With r²SCAN+rVV10, we obtain for orthorhombic In2Te2Se in Imm2, #44 a bulk modulus of 25 GPa. Calculations on orthorhombic Sc2Ni3GeSi4 in Ibam, #72 with r²SCAN yield a bulk modulus of 147 GPa. With r²SCAN, we obtain for hexagonal HfTaBe2B2 (hafnium tantalum beryllium boride) in P6_3/mmc, #194 a bulk modulus of 218 GPa. Calculations on CaMoO4 in Cmcm with r²SCAN yield a bulk modulus of 44 GPa. Measurements on CaMoO4 (I41/a) find a bulk modulus of 81.92 GPa (293 K, adiabatic, Hill average from single-crystal elastic constants).